According to r2SCAN, AuNi (P4/nmm) has a lattice constant a of 2.824 Å, a lattice constant c of 7.062 Å, a density of 15.07 g/cm³, a mean distance to the nearest neighbour of 2.530 Å and a shortest distance between two atoms of 2.390 Å.
According to r2SCAN, yttrium-site palladium in rock-salt YN (1 of 16 replaced) has a lattice constant a of 4.869 Å, a mean distance from the doped site to its 6 nearest neighbours of 2.474 Å and a change in volume per atom of -1.643 %.
According to r2SCAN+rVV10, zirconium-site scandium in ZrHf2S2Se4 (P3m1) (1 of 4 replaced) has a lattice constant a of 3.722 Å, a lattice constant c of 18.12 Å, a mean distance from the doped site to its 6 nearest neighbours of 2.634 Å and a change in volume per atom of -1.094 %.
At the r2SCAN level, nitrogen-site sulfur (site 1 of 5) in Nb4Ta3C2N5 (P3m1) (S doping level: 20%) shows a lattice constant a of 3.016 Å, a lattice constant c of 20.67 Å, a mean distance from the doped site to its 6 nearest neighbours of 2.474 Å and a change in volume per atom of 5.773 %.
At the r2SCAN level, Zn substituting for In in Hf6In2S (Fm-3m) (1 in 8) shows a lattice constant a of 9.164 Å, a mean distance from the doped site to its 12 nearest neighbours of 3.202 Å and a change in volume per atom of -0.500 %.
According to r2SCAN, As substituting for S in MgHgS2 (I-42d) (1 in 16) has a lattice constant a of 5.736 Å, a lattice constant c of 11.88 Å, a mean distance from the doped site to its 4 nearest neighbours of 2.581 Å and a change in volume per atom of 0.790 %.
According to r2SCAN, Pt substituting for Cu in Cu3N (Pm-3m) (1 in 24) has a lattice constant a of 3.801 Å, a mean distance from the doped site to its 2 nearest neighbours of 2.011 Å and a change in volume per atom of 0.978 %.
According to r2SCAN, sodium-site calcium in AgNaF4 (Fmmm) (1 of 4 replaced) has a lattice constant a of 7.766 Å, a lattice constant b of 7.771 Å, a lattice constant c of 10.51 Å, a mean distance from the doped site to its 8 nearest neighbours of 2.338 Å and a change in volume per atom of 1.480 %.
According to r2SCAN, Cu substituting for Al in B2 PdAl (Pm-3m) (1 in 16) has a lattice constant a of 3.047 Å, a mean distance from the doped site to its 8 nearest neighbours of 2.683 Å and a change in volume per atom of -0.471 %.
At the r2SCAN level, Nb2Y2C3 (P-1) shows a lattice constant a of 3.406 Å, a lattice constant b of 5.797 Å and a lattice constant c of 6.104 Å.
At the r2SCAN level, ruthenium-site scandium in L12 Ru3Nb (1 of 24 replaced) shows a lattice constant a of 3.891 Å, a mean distance from the doped site to its 12 nearest neighbours of 2.839 Å and a change in volume per atom of 1.531 %.
According to r2SCAN, cadmium-site aluminum (next to 4 Te) in ordered CdS0.25Te0.75 (Pmm2) (1 of 16 replaced) has a lattice constant a of 4.529 Å, a lattice constant b of 9.025 Å, a lattice constant c of 6.349 Å, a mean distance from the doped site to its 4 nearest neighbours of 2.651 Å and a change in volume per atom of -0.172 %.
At the r2SCAN level, MoHf2N3 (P-6m2) shows a lattice constant a of 3.044 Å and a lattice constant c of 16.53 Å.
At the r2SCAN level, MgCa4S5 (Immm) shows a lattice constant a of 3.953 Å, a lattice constant b of 5.642 Å, a lattice constant c of 19.81 Å, a density of 2.593 g/cm³, a mean distance to the nearest neighbour of 2.765 Å and a mean distance from S to its 6 nearest neighbours of 2.807 Å.
At the r2SCAN level, hafnium-site scandium in AlPtHf (P-62c) (1 of 12 replaced) shows a lattice constant a of 7.102 Å, a lattice constant c of 7.161 Å, a mean distance from the doped site to its 11 nearest neighbours of 2.960 Å and a change in volume per atom of 0.094 %.
At the r2SCAN level, K3TaSe2Po2 (Fmm2) shows a lattice constant a of 11.19 Å, a lattice constant b of 12.47 Å and a lattice constant c of 8.700 Å.
According to r2SCAN, aluminum-site lead (3-fold site) in Al3Ni (Pnma) (1 of 24 replaced) has a lattice constant a of 6.624 Å, a lattice constant b of 7.380 Å, a lattice constant c of 4.813 Å, a mean distance from the doped site to its 3 nearest neighbours of 2.573 Å and a change in volume per atom of 2.700 %.
At the r2SCAN level, YSr2S3 (P-3m1) shows a lattice constant a of 4.103 Å, a lattice constant c of 10.26 Å, a density of 4.002 g/cm³, a mean distance to the nearest neighbour of 2.889 Å and a shortest distance between two atoms of 2.820 Å.
At the r2SCAN level, Sn2Al4Ca3 (P31m) shows a lattice constant a of 7.304 Å and a lattice constant c of 4.631 Å.
According to r2SCAN, niobium-site hafnium in VNbO5 (Pnma) (1 of 4 replaced) has a lattice constant a of 11.97 Å, a lattice constant b of 5.593 Å, a lattice constant c of 7.033 Å, a mean distance from the doped site to its 6 nearest neighbours of 2.060 Å and a change in volume per atom of 2.019 %.
According to PBEsol, FeNb5 (P4/mmm) has a lattice constant a of 3.195 Å and a lattice constant c of 9.583 Å.
At the r2SCAN level, platinum-site aluminum in Pd2PtBa4 (I-42d) (1 of 4 replaced) shows a lattice constant a of 9.841 Å, a lattice constant c of 9.806 Å, a mean distance from the doped site to its 8 nearest neighbours of 3.504 Å and a change in volume per atom of 2.050 %.
According to HSE06, nitrogen-site sulfur (site 2 of 5) in SrCsN9 (C2/c) (1 of 36 replaced) has a lattice constant a of 9.423 Å, a lattice constant b of 10.27 Å, a lattice constant c of 9.253 Å, a mean distance from the doped site to its nearest neighbour of 1.752 Å and a change in volume per atom of 2.807 %.
According to r2SCAN, F substituting for O (4-fold site) in HgWO4 (C2/c) (1 in 16) has a lattice constant a of 12.05 Å, a lattice constant b of 6.193 Å, a lattice constant c of 5.082 Å, a mean distance from the doped site to its 4 nearest neighbours of 2.304 Å and a change in volume per atom of 3.624 %.